1. Al$_{2}$CoSi$_{2}$ (space group C2/m, no. 12), (010) face, 3.7 Å film: DFT-PBEsol surface energy γ 1.6 J m⁻²
2. fluorite-type PtSn$_{2}$, (110) face, 9.1 Å film: DFT-PBEsol surface energy γ 0.7 J m⁻²
3. Ta2MoGe2Si4 (space group C2), (001) surface, 13.2 Å film: DFT-r2SCAN surface energy γ 2.0 J m⁻²
4. GeIr (space group Pnma, no. 62), (110) face, 4.5 Å film: DFT-HSE06 (remark: doubtful: it includes the strain energy of another functional's geometry) surface energy γ 1.9 J m⁻²
5. AlMn (space group P4/mmm, no. 123), (101) face, 8.5 Å film: DFT-r2SCAN (remark: doubtful: it includes the strain energy of another functional's geometry) surface energy γ 1.7 J m⁻²
6. AuCuMgY (space group F$\bar{4}$3m, no. 216), (110) face, 4.7 Å film: r2SCAN+D3(BJ) surface energy γ 1.3 J m⁻²
7. FH$_{2}$ORb (space group Pnma, no. 62), (010) face, 6.2 Å film: vdW-DF3-opt2 (remark: doubtful: it includes the strain energy of another functional's geometry) surface energy γ 0.3 J m⁻²
8. As$_{3}$BiSe$_{6}$ (space group P2$_{1}$/m, no. 11), (010) face, 5.7 Å film: WC (remark: doubtful: it includes the strain energy of another functional's geometry) surface energy γ 0.5 J m⁻²
9. CMo$_{2}$NTi$_{2}$ (space group Imm2, no. 44), (010) face, 8.4 Å film: DFT-r2SCAN surface energy γ 2.1 J m⁻²
10. PdTa$_{4}$ (space group Fmmm, no. 69), (010) face, 9.0 Å film: DFT-r2SCAN surface energy γ 2.4 J m⁻²
11. AuBa$_{2}$N (space group R$\bar{3}$m, no. 166), (11$\bar{2}$0) face, 14.0 Å film: DFT-PBEsol surface energy γ 0.5 J m⁻²
12. Au$_{2}$S$_{4}$SnSr (space group I222, no. 23), (100) face, 12.9 Å film: vdW-DF2 (remark: doubtful: it includes the strain energy of another functional's geometry) surface energy γ 0.4 J m⁻²